We ran HSE06+D3(BJ) on C6H2Br4 (space group P21/c) (remark: doubtful: it includes the strain energy of another functional's geometry) and found that its heat of formation is 0.01 eV per atom.
When orthorhombic PtNO2F6 (space group Cmmm) is calculated with rev-vdW-DF2, the reflectance (589 nm) is 17.92 %, the 589 nm refractive index is 2.037, the k (589 nm) is 0.839, the 193 nm refractive index is 2.842 and the k (193 nm) is 1.341.